DFT results

an adlayer of Cp on Ru(0001), 1.59 nm² cell; RPBE//rev-vdW-DF2 (remark: not checked against measurements; lies above a mixture of thinner and denser layers in rev-vdW-DF2); average formation energy per adsorbed species at 3.8 per square nanometre, relative to CH4 and H2 in the gas phase 6.63 eV
amorphous SiO2 slab with an areal density of 4.1 OH per nm², etch step (*O)2Si(OH)2 + HF(g) + H2O(g) → (*O)2SiF(OH) + H2O(g) + H2O(g) (HF replacing OH, with H2O as the proton's relay), one Si at the site coordinated before the step to O at 1.60, 1.63, 1.64 and 1.64 Å, 1.45 nm² simulation cell; ωB97M-V//r2SCAN+rVV10 with a CCSD(T) cluster correction (remark: not checked against measurements; one patch of a glass that a learned potential made; one site of one small amorphous model; the surface is metastable, as it has a lower form); ΔE_co-ads of the two molecules prior to reaction (negative means binding) -1.23 eV; energy change of reaction, separated reactants to products after desorption -0.25 eV; reaction energy from the separated reactants to the adsorbed products, before desorption -1.07 eV; desorption energy of the two gaseous products together 0.83 eV
bare tungsten(110), reaction Hf(NMe2)4 → Hf(NMe2)3* + NMe2* (Hf(NMe2)4 = tetrakis(dimethylamido)hafnium) at a full inhibitor layer of ethanol (bound by EtOH → C2H5O* + ½ H2; 6.7 per nm²), 1.48 nm² supercell; r2SCAN+rVV10 (remark: the inhibitors move aside, over an unknown barrier); length of the reacting Hf–N bond in the transition-state structure 2.80 angstrom; length of the reacting N–W bond in the transition-state structure 3.21 angstrom
clean (111) surface of bixbyite In2O3, reaction In* + WF6(g) → [1 W in In's place, with 3 F adsorbed]* + InF3(g) at a top In atom (originally bonded to 5 O), 1.78 nm² surface cell; RPBE//r2SCAN+rVV10 (remark: not checked against measurements); conversion-step reaction energy (negative = exothermic) -0.33 eV
surface reaction Hf(NH3)_ads → Hf(NH2)_ads + H_ads on HfN(100), Hf/N termination; r2SCAN+rVV10//rev-vdW-DF2 (remark: this method puts whole depositions too far uphill; the program warned about an electronic state); reaction energy for separately adsorbed reactants and products -1.64 eV
reaction [Si(H3SiO4)(OH)3](aq) ⇌ [Si(H2SiO4)(OH)3]⁻(aq) + H⁺(aq), ligand, in any protonation state: silicate; PBE0-D3(BJ)/SMD//B3LYP-D4 with 12 explicit outer waters (remark: the same calculation in ωB97M-V/SMD missed its lab check; the method's mean absolute error on like measurements is 2.2 log units; a structure keeps a stray imaginary mode); acid ionization constant (pK_a) at 25 °C 6.1
Ag (silver) [Fm-3m], freestanding nanowire (growth direction [111], diameter 0.98 nm), 31 atoms/cell; PBEsol on rescaled r2SCAN geometries; Fermi-level DOS per atom 0.411 states/(eV atom)
gaseous Ni(CO)3(SMe2), name: tricarbonyl(dimethyl sulfide)nickel; ωB97M-V//ωB97X-D3(BJ) (remark: not checked against measurements; the double hybrid and the other functionals disagree); IE_v 7.39 eV; adiabatic IP 6.80 eV; adiabatic electron affinity for forming the anion as weakly bound fragments 0.41 eV
clean RuAl(110), C atom (in C2H5N; bonded to 3 H and N) of reacted Ta(NMe2)5 (split into C8H24N4Ta (on Al and Ru), C2H5N (on Al and Ru) and H (on Ru)), adsorbate coverage of 1.00 per nm²; RPBE ΔSCF on r2SCAN+rVV10 geometries (remark: its lab check passed, but had no case like this; other products may be lower); C 1s core-electron binding energy (CEBE) from E_F on a scale anchored to one measured line 285.72 eV
gas-phase AlCl2⁺ production via e⁻ + Al(CF3)Cl2 → AlCl2⁺ + CF3 + 2e⁻; PBE0-D3(BJ)//ωB97X-D3(BJ) (remark: not checked against measurements); thermodynamic threshold energy at 0 K 10.97 eV
amorphous mixed oxide of indium, gallium and zinc in the atomic proportions 5:1:3, O atom (bonded to 3 In and 1 Zn; 2.55 Å from the defect) at an O vacancy holding two H (charge +2; as one H on metal and a hydroxyl; the missing O was bonded to 3 In and 1 Zn; nearest metals In at 2.0 Å, In at 2.5 Å, In at 2.6 Å, Zn at 2.6 Å and In at 3.6 Å); r²SCAN (remark: such values missed their lab check; a learned potential made the glass); ¹⁷O QCC (C_Q) 1.46 MHz; η_Q 0.65
SiH3OC(CH3)(CHC(CH3)(O)) on Cu(111); optB88-vdW//rev-vdW-DF2 (remark: the same calculation in rev-vdW-DF2 missed its lab check; a lower, chelated state may have been missed; some starts fell apart, so it may be short-lived); adsorption energy, with more negative values meaning stronger binding -0.70 eV; formation energy (gas-phase reference states: CH4, H2O, SiH4, H2) 4.29 eV
gas-phase ligand-exchange intermediate (reactants InF3 + AlCl3, products InClF2 + AlCl2F), singlet spin state, old bonds retained alongside the new; ωB97M-V//ωB97X-D3(BJ) (remark: not checked against measurements); enthalpy relative to the separated reactants at 298 K -209.2 kJ/mol
InGaZnO4 in the amorphous phase, O atom (bonded to 1 In and 2 Ga; 3.00 Å from the defect) at an O vacancy holding one H (charge +1; as H on metal; the missing O was bonded to 2 In and 1 Ga; nearest metals Ga at 1.9 Å, In at 2.1 Å, In at 2.7 Å, In at 3.5 Å and In at 3.6 Å); r²SCAN (remark: such values missed their lab check; a learned potential made the glass); ¹⁷O QCC (C_Q) 4.75 MHz; η_Q 0.15
amorphous mixed oxide of indium, gallium and zinc in the atomic proportions 2:2:1, H atom (of a hydroxyl; nearest O at 0.971 and 2.10 Å; its O has Ga at 2.01 Å (which has 5 O), In at 2.21 Å (7 O), In at 2.46 Å (6 O)) at interstitial H (charge -1; as a hydroxyl; nearest metals Ga at 2.7 Å, Zn at 2.7 Å, In at 2.9 Å, In at 2.9 Å and In at 3.1 Å); LAK on r2SCAN geometries (remark: such values missed their lab check, which had only other elements; a learned potential made the glass; metals trap two of the electrons, and in HSE06 such forms are almost never as stable as charge +1); ²H NMR quadrupolar coupling parameter C_Q 0.277 MHz; η_Q 0.04
Si_2O≡Si• defect near the interface of the La-doped HfO2/SiO2/Si(001) stack, 0.5 Å into the Si from interface 1, the upper (001) face of Si against SiO2, Fermi level at the VBM of Si, against H2 molecules; r²SCAN (remark: one site in one model; not checked against measurements); formation energy in charge state +1, referenced to the H-passivated site 1.38 eV; formation energy in charge state 0, referenced to the H-passivated site 1.32 eV; formation energy in charge state -1, referenced to the H-passivated site 2.18 eV
two-atom system of uncharged Y and Zr in free space, lowest-energy state found, with respect to the isolated atoms; scalar-relativistic ωB97M-V (remark: not checked against measurements); V(r = 0.3 Å) 9658.2 eV; V(r = 0.35 Å) 6461.8 eV; V(r = 0.4 Å) 4556.8 eV; V(r = 0.45 Å) 3298.8 eV; V(r = 0.5 Å) 2354.1 eV; V(r = 0.6 Å) 1289.0 eV
aqueous cleavage of the Ti-N bond of Ti(OOH)(OH)2-NHTi(OH)3 (a cluster model of titanium nitride in peroxide) by acid hydrolysis with H3O⁺, microsolvated by 3 additional H2O, c(etchant) = 1 mol/L, bond hydrolysis; ωB97M-V/SMD//B3LYP-D4 (remark: this method missed its lab check; includes the metal's uptake of water; the metal may hold too few waters; forms with a further bridge, which can be much lower, were left out); E_elec(RC) rel. to isolated reactants -93.3 kJ/mol; electronic energy of the Ti–N bond-breaking TS with respect to the isolated reactants -53.2 kJ/mol; E_el(product complex) − E_el(separated reactants) -161.6 kJ/mol
beta-silicon nitride [P63/m], Er incorporated on the Si sublattice, 1×10²⁰ cm⁻³ of defects in the -1 charge state, neglecting phonon-carrier scattering; PBEsol (partly with r2SCAN force constants) + T-matrix and Boltzmann transport (remark: the same calculation in r2SCAN missed its lab check on dopants that give free carriers; the defect's scattering is probably a little low; this method makes the pure crystal's conductivity far too high); mean phonon scattering rate at 2 THz due solely to defect-induced IFC changes 4.8 ns⁻¹; mean phonon scattering rate at 3 THz due solely to defect-induced IFC changes 54 ns⁻¹; mean phonon scattering rate at 4 THz due solely to defect-induced IFC changes 210 ns⁻¹; mean phonon scattering rate at 6 THz due solely to defect-induced IFC changes 230 ns⁻¹; mean phonon scattering rate at 8 THz due solely to defect-induced IFC changes 190 ns⁻¹; mean phonon scattering rate at 12 THz due solely to defect-induced IFC changes 120 ns⁻¹
polar orthorhombic (Pca21) Hf0.25Zr0.75O2 with Ba on 6.25% of the cation sites and compensating vacancies on 3.12% of the O sites, stress-free, one quasi-random Zr23Hf7Ba2O62 cell; r2SCAN+rVV10 (remark: not checked against measurements); direction-averaged optical permittivity 4.91
an extra Ru atom in amorphous MgSiO3, charge 0, mean over cells; r²SCAN (remark: a learned potential made the glass); Bader charge of Ru in the initial-state minimum before the hop 0.10 e; M_tot at the migration IS 2 μ_B; distance between Ru and the closest neighboring atom in the initial configuration for migration 2.02 angstrom; strain energy of the amorphous host at the initial state of the hop 2.94 eV
the reaction Rh(Me-amd)(CO)2(g) + 2 SiH2I2(g) → RhSi(s) + SiI4(g) + CH3CHNCH3(g) + HCN(g) + 2 CO(g) + 5/2 H2(g), Me-amd: N,N'-dimethylacetamidinate; optB88-vdW//rev-vdW-DF2 (remark: this method missed its lab check, putting depositions too far uphill); reaction energy (electronic) 1.29 eV; reaction free energy at 200 °C with each gas at 1 bar -1.78 eV; reaction free energy at 300 °C with each gas at 1 bar -2.34 eV; reaction free energy at 400 °C with each gas at 1 bar -2.89 eV
two-atom system of uncharged Y and Bi in free space, lowest-energy state found, with respect to the isolated atoms; scalar-relativistic LDA (remark: not checked against measurements; lacks spin-orbit coupling, which matters here); V(r = 1.8 Å) 11.43 eV; V(r = 2 Å) 3.264 eV; V(r = 2.2 Å) -0.873 eV; V(r = 2.4 Å) -2.718 eV; V(r = 2.6 Å) -3.303 eV
reaction Mo(NH2)(Cp)* → Mo(NH2)* + (Cp)* on Mo/N-terminated β-Mo2N(001); harmonic transition-state theory on optB88-vdW//rev-vdW-DF2 (remark: the same calculation in rev-vdW-DF2 missed its lab check on barriers; DFT didn't follow the whole path); log10 of the forward rate constant in s⁻¹ at 200 °C -0.8; log10 of the forward rate constant in s⁻¹ at 300 °C 1.7; log10 of the forward rate constant in s⁻¹ at 400 °C 3.4; log10 of the site-normalized backward rate constant in s⁻¹ at unit coverages, 300 °C 8.6